DFT results

r²SCAN predicts that the V-Pt compound VPt₅ (Cmmm, orthorhombic) has a mean atomic volume of 15 Å^3/atom.
r²SCAN gives Ba₂Ta₆O₁₅(TeO₃)₂ (C2/m, monoclinic) a density of 7.12 g/cc.
r²SCAN predicts that the Ni-Rh-Pt compound Ni₉RhPt₂ (P4/mmm, tetragonal) has an average partial charge on nickel by Bader partitioning of 0.19 e, an average partial charge on rhodium by Bader partitioning of -0.32 e and an average partial charge on platinum by Bader partitioning of -0.70 e.
r2SCAN+U shifted to the HSE06 gap predicts that La2FeCrO6 (P21/c) has a direct absorption edge (α = 1 μm⁻¹) of 3.32 eV, a calculated blueshift of the absorption onset from the bandgap of 0.13 eV, a direct absorption edge (α = 10 μm⁻¹) of 3.44 eV, a 589 nm absorption coefficient due to k-conserving transitions of 0.00 per μm and a η_max of an ideal 0.5 μm thick solar cell (direct transitions only) of 2.2 %.
r2SCAN+U predicts that CuRuTeO6 (C2/c) has a tellurium 5p occupation number per atom of 1.2, a tellurium 5p band centre (filled states only, valence band top at zero) of -6.98 eV, an oxygen 2p occupation number per atom of 4.9 and an oxygen 2p band centre (filled states only, valence band top at zero) of -4.25 eV.
r²SCAN predicts that the Zr-Ta compound Zr₃Ta (Pmmn, orthorhombic) has a C44 of 60.6 GPa, a C55 of 49.1 GPa and a C66 of 38.7 GPa.
r2SCAN+rVV10 predicts that HgUCl4 (C2/c) has an E_hull of 141 meV atom⁻¹, a cohesion energy of 3.70 eV per atom, a density of 4.85 g/cc and a formation enthalpy with spin-orbit coupling of -1.685 eV per atom.
HSE gives C15H16N2S (P-1) a calculated min. direct gap of 4.20 eV and a calculated Eg (with SOC) of 4.05 eV.